Calculated properties

We ran ωB97M-V/SMD//B3LYP-D4 with 12 explicit outer waters on the aqueous equilibrium [BF(OH)3]⁻ + HF ⇌ [BF2(OH)2]⁻ + H2O (remark: not checked against measurements, and ωB97M-V/SMD's mean absolute error on binding constants is 1.8 log units) and found that its decimal logarithm of the equilibrium constant K at 25 °C is 4.7 and its standard reaction free energy ΔG° at 25 °C is -27.0 kJ/mol.
When the aqueous ligand substitution [TaO(OH)4(H2O)]⁻ + H4SiO4 → [TaO(H3SiO4)(OH)3(H2O)]⁻ + H2O (ligand, in any protonation state: silicate) is calculated with DLPNO-CCSD(T)/CBS//B3LYP-D4 plus ωB97M-V/SMD solvation with no outer waters (remark: not checked against measurements, and ωB97M-V/SMD's mean absolute error on binding constants is 8.1 log units), the decimal logarithm of the equilibrium constant K at 25 °C is 5.0.
We ran PBE0-D3(BJ)/SMD//B3LYP-D4 with 12 explicit outer waters on the aqueous equilibrium [CrO2(OH)2] + H2O2 ⇌ [CrO2(O2)(H2O)] + H2O (ligand, in any protonation state: peroxide) (remark: not checked against measurements, and ωB97M-V/SMD's mean absolute error on binding constants is 1.8 log units; a species often fell apart among outer waters) and found that its decimal logarithm of the equilibrium constant K at 25 °C is 7.0.
When the aqueous equilibrium [B(OH)4]⁻ + H3PO4 ⇌ [B(HPO4)(OH)2]⁻ + 2 H2O (ligand, in any protonation state: phosphate) is calculated with ωB97M-V/SMD//B3LYP-D4 with 12 explicit outer waters plus a DLPNO-CCSD(T) correction found without them (remark: not checked against measurements, and ωB97M-V/SMD's mean absolute error on binding constants is 1.8 log units), the decimal logarithm of the equilibrium constant K at 25 °C is 6.5.
We ran ωB97M-V/SMD//B3LYP-D4 with no outer waters on the complexation of aqueous [MoO2(C2H3O2)(OH)(H2O)2] by C2H4O2 to form [MoO2(C2H3O2)(C2H4O2)(OH)(H2O)] with loss of H2O (ligand, in any protonation state: acetate) (remark: not checked against measurements, and ωB97M-V/SMD's mean absolute error on binding constants is 8.1 log units) and found that its decimal logarithm of the equilibrium constant K at 25 °C is -1.1 and its standard reaction free energy ΔG° at 25 °C is 6.5 kJ/mol.
When the aqueous ligand substitution [TaF4(OH)2]⁻ + HF → [TaF5(OH)]⁻ + H2O is calculated with DLPNO-CCSD(T)/CBS//B3LYP-D4 plus ωB97M-V/SMD solvation with no outer waters (remark: not checked against measurements, and ωB97M-V/SMD's mean absolute error on binding constants is 8.1 log units), the decimal logarithm of the equilibrium constant K at 25 °C is 7.7.
We ran DLPNO-CCSD(T)/CBS//B3LYP-D4 plus ωB97M-V/SMD solvation with no outer waters on the aqueous equilibrium [Hf(OH)6]²⁻ + H2O2 ⇌ [Hf(O2)(OH)4(H2O)]²⁻ + H2O (ligand, in any protonation state: peroxide) (remark: not checked against measurements, and ωB97M-V/SMD's mean absolute error on binding constants is 8.1 log units) and found that its decimal logarithm of the equilibrium constant K at 25 °C is 5.1.
When the complexation of aqueous [NbOF3(H2O)2] by HF to form [NbF4(OH)(H2O)] with loss of H2O is calculated with ωB97M-V/SMD//B3LYP-D4 with 12 explicit outer waters plus a DLPNO-CCSD(T) correction found without them (remark: not checked against measurements, and ωB97M-V/SMD's mean absolute error on binding constants is 1.8 log units; a species often fell apart among outer waters), the decimal logarithm of the equilibrium constant K at 25 °C is -6.0.
We ran ωB97M-V/SMD//B3LYP-D4 with 12 explicit outer waters on the aqueous equilibrium [Hf(HPO4)(OH)2(H2O)3] + H3PO4 ⇌ [Hf(HPO4)(H2PO4)(OH)(H2O)3] + H2O (ligand, in any protonation state: phosphate) (remark: not checked against measurements, and ωB97M-V/SMD's mean absolute error on binding constants is 1.8 log units) and found that its decimal logarithm of the equilibrium constant K at 25 °C is 5.9 and its standard reaction free energy ΔG° at 25 °C is -33.8 kJ/mol.
When the aqueous equilibrium [VO2(OH)2]⁻ + H4SiO4 ⇌ [VO2(H3SiO4)(OH)]⁻ + H2O (ligand, in any protonation state: silicate) is calculated with ωB97M-V/SMD//B3LYP-D4 with no outer waters (remark: not checked against measurements, and ωB97M-V/SMD's mean absolute error on binding constants is 8.1 log units), the decimal logarithm of the equilibrium constant K at 25 °C is 2.1 and the standard reaction free energy ΔG° at 25 °C is -11.8 kJ/mol.
We ran r2SCAN-D4/SMD//B3LYP-D4 with no outer waters on the aqueous equilibrium [AsO2(OH)2]⁻ + C6H6O2 ⇌ [As(C6H4O2)(OH)4]⁻ (ligand, in any protonation state: catecholate) (remark: not checked against measurements, and ωB97M-V/SMD's mean absolute error on binding constants is 8.1 log units) and found that its decimal logarithm of the equilibrium constant K at 25 °C is 1.8.
We ran ωB97M-V/C-PCM//B3LYP-D4 with no outer waters on [MoO3(C2O4)]²⁻ + C2H2O4 ⇌ [MoO2(C2O4)2]²⁻ + H2O in water (ligand, in any protonation state: oxalate) (remark: not checked against measurements, and ωB97M-V/SMD's mean absolute error on binding constants is 8.1 log units) and found that its decimal logarithm of the equilibrium constant K at 25 °C is 12.6.